Simulation summary

DFT-HSE06 predicts that a (11-20) surface slab of PdSnSe2 (palladium tin selenide) (approximately 8 Å thick, indexed in the unit cell of the ordered structure) has an average DOS within approximately ±0.2 eV of the Fermi level of 0.425 states/eV per atom.
PET-MAD-S 1.6 (machine-learned potential) predicts that tetragonal Rh-Mg-In compound Rh3Mg2In (P4/mmm, #123) has a V/N of 15.3 Å3/atom.